DFT results

monoclinic HfO2 in P21/c, point defect Ru(Hf), net spin 3 μB at charge +1 and 2 μB at charge 0 | HISS (remark: such values missed their lab check) | vertical emission energy for radiative capture of an electron by the defect in charge state +1 3.64 eV | vertical optical ionization energy, electron to the conduction band, initial charge state 0 5.42 eV